Calculated properties

With HSE06-D3(BJ)//r2SCAN+rVV10, we obtain for the reaction O-H* + Ga(NMe2)3 → O-Ga(NMe2)2* + HNMe2 (first ligand exchange) on hydroxylated bixbyite In2O3(111), with 3.4 bridging OH per nm² (1.78 nm² cell) (remark: not checked against measurements; the path is probably at a poor site) a reaction energy with both reactants and products at infinite separation of -2.20 eV and a reaction energy to the adsorbed product state, referenced to the separated reactants, before desorption of -2.01 eV.

Calculations on the surface reaction CH3NC(CH3)O(ads) + O(ads) → CH3C(O)NCH2(ads) + OH(ads) on Ni(111) with RPBE//rev-vdW-DF2 (remark: not checked against measurements) yield an energy change of the surface reaction, each species adsorbed on its own of 0.47 eV.

Calculations on the etch step (*Ge)(*GeH)2GeBr + Br2(g) → (*Ge)(*GeH)GeBr2 + *GeHBr (Br2 breaking the Ge-Ge chain bond) on H-terminated Ge(110) with one H per top-layer Ge atom (in-plane supercell area: 1.36 nm2) with r2SCAN+rVV10 (remark: not checked against measurements) yield a ΔE (separated reactants → product, best site) of -0.33 eV.

Calculations on the reaction Al(CH3CH(CH2)CH3)2(CH3O)* → Al(CH3CH(CH2)CH3)(CH3O)* + CH3CH(CH2)CH3* on Al-terminated D023-ZrAl3(110) with optB88-vdW//rev-vdW-DF2 (remark: this method puts whole depositions too far uphill) yield an energy change of the surface reaction, each species adsorbed on its own of -0.19 eV.

With HSE06-D3(BJ)//r2SCAN+rVV10, we obtain for the reaction CH3* + H* → CH4(g) (recombinative desorption) at two bonded surface atoms (Al-CH3 and Sb-H) on otherwise bare AlSb(110) (1.61 nm² simulation cell) (remark: not checked against measurements) a ΔE_rxn (separated products) of -0.02 eV, a reaction energy to the adsorbed products, before desorption of -0.26 eV and a desorption energy of the gaseous product of 0.24 eV.

With RPBE//r2SCAN+rVV10, we obtain for the etch step *Hf + *OH + HCl(g) → *Hf-Cl + H2O(g) (HCl turning OH into H2O) on amorphous HfO2 with an OH coverage of 6.7 nm⁻² (in-plane supercell area: 1.19 nm2) (remark: not checked against measurements; one patch of a glass that a learned potential made) an energy of the separated products relative to the separated reactants of 0.15 eV, a ΔE_rxn (separated reactants → separated products, most favourable site found) of -0.64 eV and a reaction energy to the adsorbed products, referenced to the separated reactants, excluding desorption of -0.18 eV.

Calculations on the reaction CH3CH2C(O)CHCCCH* + O* → CH2CH2C(O)CHCCCH* + OH* on Ir(100) with rev-vdW-DF2 (remark: not checked against measurements) yield an energy change of the surface reaction, each species adsorbed on its own of -0.42 eV.

Calculations on the surface reaction O3(ads) → O2(ads) + O(ads) on Cp-covered Rh(211) (1.7 Cp nm⁻²) (periodic surface cell of 1.78 square nanometres) with RPBE//rev-vdW-DF2 (remark: not checked against measurements; an adsorbed state may be short-lived; it may split as it lands; the search may have missed a lower arrangement of the layer) yield an energy change of the surface reaction, each species adsorbed on its own of -2.75 eV.

With optB88-vdW//rev-vdW-DF2, we obtain for the reaction SiH3CH3* → SiH2CH3* + H* on Si-terminated Mo3Si(110) precovered with 3.7 PF3 per nm² (periodic surface cell of 1.35 square nanometres) (remark: not checked against measurements; the layer rearranges into a higher form than its reference, and a lower one may exist) an energy change of the surface reaction, each species adsorbed on its own of -0.04 eV.

Calculations on the reaction Ti(N(CH3)2)2(NH3)(Cp)* → Ti(N(CH3)2)(NH3)(Cp)* + N(CH3)2* on N/Ti-terminated TiN(100) with optB88-vdW//rev-vdW-DF2 (remark: this method puts whole depositions too far uphill) yield an energy change of the surface reaction, each species adsorbed on its own of -0.20 eV.

Calculations on the reaction O-H* + (O)2GaMe* → (O)3Ga* + CH4 (later ligand exchange; following O-H* + GaMe3 → O-GaMe2* + CH4 and then O-H* + O-GaMe2* → (O)2GaMe* + CH4; the grafted Ga is bonded to two O and one OH of the surface) on hydroxylated α-Al2O3(0001), with 15.3 bridging OH per nm² (computational cell spanning 1.37 nm^2) with r2SCAN+rVV10 (remark: not checked against measurements) yield a reaction energy to the separated products of 0.56 eV, a reaction energy to the adsorbed products, before desorption of 0.37 eV and a desorption energy of the gas-phase product of 0.19 eV.

Calculations on the reaction Ta-N + H2S → Ta-SH + H-N of one molecule with one Ta-N bond in amorphous Ta3N5 network (at one 2.01 Å bond picked for a low transition state and as typical, with the attacked Ta bonded to 5 N, and the leaving N to 3 Ta at angles of 101° and 141° to the bond) with r2SCAN on r2SCAN+rVV10 geometries (remark: the same calculation in r2SCAN+rVV10 missed its lab check on reaction energies; a learned potential made the glass; other bonds change too; the search is unsure in glasses with a metal; the molecule falls apart with no barrier; the attacked bond doesn't fully break; includes a lasting rearrangement of the glass) yield an energy of reaction from the separated gas molecule and glass, negative when energetically favored of 0.56 eV.

Calculations on the reaction TaCp2(NH)* → TaCp(NH)* + (Cp)* on N-terminated ε-TaN(10-11) with rev-vdW-DF2 (remark: this method puts whole depositions too far uphill) yield an energy change of the surface reaction, each species adsorbed on its own of -0.58 eV.

Calculations on Al(CH3)2Cl2* → Al(CH3)2Cl* + Cl* on Al/Cu-terminated η2-CuAl(001) (axes b < c < a) with optB88-vdW//rev-vdW-DF2 (remark: this method puts whole depositions too far uphill) yield an energy change of the surface reaction, each species adsorbed on its own of -0.13 eV.

With r2SCAN on r2SCAN+rVV10 geometries, we obtain for the reaction Ta-O + H2S → Ta-SH + H-O of one molecule with one Ta-O bond in amorphous Ta2O5 (at one 1.9 Å bond picked as typical, with the attacked Ta bonded to 6 O, and the leaving O to 2 Ta at an angle of 141° to the bond) (remark: the same calculation in r2SCAN+rVV10 missed its lab check on reaction energies; a learned potential made the glass; other bonds change too; the search is unsure in glasses with a metal; the attacked bond doesn't fully break) an energy of reaction from the separated gas molecule and glass, negative when energetically favored of 2.05 eV.

With optB88-vdW//rev-vdW-DF2, we obtain for the reaction Ru(cyclo[CH2CHCHCHCHCH])(PhEt)* → Ru(PhEt)* + cyclo[CH2CHCHCHCHCH]* on Ru(10-11) (PhEt: ethylbenzene) (remark: this method puts whole depositions too far uphill; an adsorbate's ring lies on the surface, and has nearly left its metal) an energy change of the surface reaction, each species adsorbed on its own of -0.28 eV.

With RPBE//rev-vdW-DF2, we obtain for the dissociation of adsorbed SiHCl2 into adsorbed SiCl2 and H on Ni/Si-terminated NiSi(010) (b < a < c setting) (remark: not checked against measurements) an energy change of the surface reaction, each species adsorbed on its own of -0.80 eV.

Calculations on splitting of CH3NH2* into CH3* + NH2* on the mixed aluminum/ruthenium-terminated RuAl(110) surface with r2SCAN+rVV10//rev-vdW-DF2 (remark: not checked against measurements; the slab's lower magnetic state isn't used) yield an energy change of the surface reaction, each species adsorbed on its own of -0.35 eV.

With rev-vdW-DF2//r2SCAN+rVV10, we obtain for the etch step *TaF2 + *F → TaF3(g) (the Ta is an adatom, and takes F from the terrace) on Ta(110) with 7.3 F per nm² on its terrace (1.23 nm² cell) (remark: not checked against measurements) a reaction energy to the adsorbed products, before desorption of 0.72 eV and a reaction energy with the product kept adsorbed in its lowest-energy geometry found of 0.49 eV.

With RPBE//r2SCAN+rVV10, we obtain for the reaction O-Al(iBu)2* + NH3 → O-Al(iBu)(NH2)* + isobutane (co-reactant's ligand exchange; following O-H* + Al(iBu)3 → O-Al(iBu)2* + isobutane; the grafted Al is bonded to one O and one OH of the surface) on α-cristobalite SiO2(101) with 4.9 single silanols per nm² (1.63 nm² cell) (remark: not checked against measurements) an E_rxn (non-interacting reactants to non-interacting products) of -0.92 eV, a ΔE_rxn (separated reactants → separated products, best site found) of -1.40 eV, a ΔE_rxn from separated reactants to products still adsorbed on the surface of -0.48 eV and a desorption energy of the gas-phase product of -0.44 eV.

With r2SCAN+rVV10, we obtain for the etch step F2(g) → F (on a further Ge) + F (on the site's own Ge), with none of the surface's bonds parted, though Si-Ge is stretched to 2.9 Å (the first reaction of F2 near the Ge-Si dimer bond of (*Ge)2(*SiF)GeF) on Si0.5Ge0.5(100)-(2×1), with one F on each dimer atom (1.22 nm² cell) (remark: not checked against measurements; a structure isn't fully relaxed; its electronic state is in doubt; one random arrangement of the alloy) a reaction energy relative to the separated reactants of -4.27 eV.

Calculations on the reaction Mo(NH3)(PF3)3* → Mo(PF3)3* + NH3* on Mo/N-terminated β-Mo2N(001) with rev-vdW-DF2 (remark: this method puts whole depositions too far uphill; the program warned about an electronic state) yield an energy change of the surface reaction, each species adsorbed on its own of -0.41 eV.

Calculations on the reaction Al-O + HBr → Al-Br + H-O of one molecule with one Al-O bond in amorphous Al3O3N network (one 1.95 Å bond picked for low TS energy and forming Al–O–Al angles of 109° and 138°, with 4 O and 1 N on the attacked Al and 3 Al on the leaving O) with rev-vdW-DF2 on r2SCAN+rVV10 geometries (remark: the same calculation in r2SCAN+rVV10 missed its lab check on reaction energies; a learned potential made the glass; other bonds change too; the search is unsure in glasses with a metal; the molecule falls apart with no barrier) yield an energy of reaction from the separated gas molecule and glass, negative when energetically favored of 1.52 eV.

With RPBE//rev-vdW-DF2, we obtain for the reaction H2* + I* → HI* + H* on Al-terminated Al3Ta(110) precovered with 6.5 I per nm² (periodic surface cell of 1.4 square nanometres) (remark: not checked against measurements; the layer rearranges into a higher form than its reference, and a lower one may exist; an adsorbed state may be short-lived; the surface itself rearranges; the layer rearranges into a lower form than its reference; the layer has a lower arrangement that the search missed) an energy change of the surface reaction, each species adsorbed on its own of -0.37 eV.

Calculations on CCHC* → CHC* + C* on an Si-terminated (210) surface of HfSi, with the axis convention b < c < a with r2SCAN+rVV10//rev-vdW-DF2 (remark: not checked against measurements; the surface itself rearranges) yield an energy change of the surface reaction, each species adsorbed on its own of 0.92 eV.

Calculations on the reaction Al(N(CH3)2)(acac)* → Al(N(CH3)2)* + acac* on Al/Cu-terminated θ-CuAl2(101) (acac: acetylacetonate) with RPBE//rev-vdW-DF2 (remark: this method puts whole depositions too far uphill) yield an energy change of the surface reaction, each species adsorbed on its own of 0.34 eV.

With RPBE//rev-vdW-DF2, we obtain for the surface reaction CH3C_ads → CH2C_ads + H_ads on HfN(100), Hf/N termination (remark: not checked against measurements) an energy change of the surface reaction, each species adsorbed on its own of -0.23 eV.

Calculations on the reaction O2* → 2 O* on Si-terminated ZrSi2(021) (axes c < a < b) with r2SCAN+rVV10//rev-vdW-DF2 (remark: not checked against measurements) yield an energy change of the surface reaction, each species adsorbed on its own of -5.08 eV.

With r2SCAN+rVV10//rev-vdW-DF2, we obtain for the reaction MoHCp2* → MoH(Cp)* + (Cp)* on Mo/Si-terminated tetragonal MoSi2(110) (remark: this method puts whole depositions too far uphill) an energy change of the surface reaction, each species adsorbed on its own of -0.86 eV.

With PBE0-D3(BJ) on r2SCAN+rVV10 geometries, we obtain for the reaction Si-Si + NH3 → Si-NH2 + H-Si of one molecule with one Si-Si bond in amorphous hydrogenated silicon-rich nitride (SiN:H) with 13 atomic percent hydrogen (simulation cell Si52N56H16) (lowest located in a site search for this bond type) (remark: the same calculation in r2SCAN+rVV10 missed its lab check on reaction energies; the glass is a bond-switching model) an energy of reaction from the separated gas molecule and glass, negative when energetically favored of -2.38 eV.

With rev-vdW-DF2, we obtain for the reaction CH3CH2OH* → CH3CH2O* + H* on Mo(110) precovered with 5.3 I per nm² (1.12 nm² cell) (remark: not checked against measurements; the layer rearranges into a higher form than its reference, and a lower one may exist) an energy change of the surface reaction, each species adsorbed on its own of -1.01 eV.

With PBE0-D3(BJ) on r2SCAN+rVV10 geometries, we obtain for the reaction B-N + HBr → B-Br + H-N of one molecule with one B-N bond in amorphous sp²-BN (single typical site: bond length 1.46 Å, B under attack with 3 N neighbors, departing N with 3 B neighbors and angles to the bond of 121° and 129°) (remark: the same calculation in r2SCAN+rVV10 missed its lab check on reaction energies; the glass is a bond-switching model; the molecule splits at another bond first; the attacked bond doesn't fully break) an energy of reaction from the separated gas molecule and glass, negative when energetically favored of 0.18 eV.